TiTaCo2 [#123] by EAM (force field) -> bulk modulus 145 GPa
TiSiO4 [Cmmm] by SevenNet-0 (machine-learned potential) -> bulk modulus 240 GPa
Al6P4SbAs [Pm] by GFN1-xTB (tight binding) -> bulk modulus 68 GPa
VPbO4 [Cmmm] by PET-OMat-S (machine-learned potential) (remark: not the ground state) -> bulk modulus 167 GPa
WSSe [#164] by optB88-vdW -> bulk modulus 53 GPa
In4GaAl2P7 [#160] by MACE-MPA-0+D3(BJ) (machine-learned potential) -> bulk modulus 82 GPa
TiWC [#156] by SevenNet-0 (machine-learned potential) -> bulk modulus 224 GPa
InScN2 [#33] by PET-OMAD-S (machine-learned potential) -> bulk modulus 137 GPa
YLuSi2O7 [#5] by DFT (PBEsol) -> bulk modulus 149 GPa
HfGeSi [F222] by PET-OMat-S (machine-learned potential) -> bulk modulus 124 GPa
Ba2ZrPbO6 [#123] by SevenNet-l3i5+D3(BJ) (machine-learned potential) -> bulk modulus 132 GPa
Co9PtNi2 [#123] by PET-OMat-S (machine-learned potential) -> bulk modulus 155 GPa
Cr [Im-3m] by MACE-MPA-0 (machine-learned potential) -> bulk modulus 202 GPa; vs observed: bulk modulus 160 GPa (298 K)
AuAlGa [#216] by DFT-LDA -> bulk modulus 115 GPa
Co3NiCu [#160] by SevenNet-0 (machine-learned potential) -> bulk modulus 218 GPa
PtAg5 [#164] by EAM (force field) -> bulk modulus 118 GPa
InGaAl2Se6 [R3] by PET-MAD-S 1.6 (machine-learned potential) -> bulk modulus 76 GPa
rock-salt ScS by DFT-LDA -> bulk modulus 119 GPa
CoIr2Si6 [#139] by DFT (PBE) -> bulk modulus 174 GPa
CuPt-ordered In2PAs by DFT-LDA -> bulk modulus 64 GPa
Ga4Sb3P [#215], on the lattice of Ga4As3P by SevenNet-0 (machine-learned potential) -> bulk modulus 111 GPa
Ru4Sn3Si [#146] by PET-MAD-S 1.6 (machine-learned potential) -> bulk modulus 147 GPa
SrAgAs [#194] by DFT-LDA -> bulk modulus 63 GPa
TaRuS4 [#14] by MACE-MPA-0 (machine-learned potential) -> bulk modulus 145 GPa